Simulation summary

reaction Mo(N(CH3)2)(NH3)* → Mo(HN(CH3)2)(NH2)* on Mo/N-terminated β-Mo2N(001) by rev-vdW-DF2 → N-H bond length in the transition state (breaking bond) 1.28 Å, N–H distance in the transition state, forming bond 1.34 Å, modulus of the imaginary harmonic frequency of the transition structure on a rigid slab 1331 cm-1, q_ads(TS), net Bader charge 0.09 e, ZPE(TS) − ZPE(reactant state) -0.18 eV
dissociation of adsorbed NHNH into adsorbed NHN and H on the N/Ti-terminated TiN(100) surface by rev-vdW-DF2 → N-H bond length in the transition state (breaking bond) 1.36 Å, modulus of the imaginary harmonic frequency of the transition structure on a rigid slab 1313 cm-1, q_ads(TS), net Bader charge -0.73 e, ZPE(TS) − ZPE(reactant state) -0.14 eV